When Sr3V2MoGe3 [Pmmm, #47] is calculated with r2SCAN, the formation energy from the elements is -0.27 eV per atom.
When TiRuO3 [R3c] is calculated with r²SCAN+U, the formation energy from the elements is -2.23 eV per atom.
When InTaF3 [P1, #1] is calculated with r2SCAN, the formation energy from the elements is -2.46 eV per atom.
We ran r²SCAN+rVV10 on NiSc2Se5 [Cm] and found that its formation energy from the elements is -1.30 eV per atom.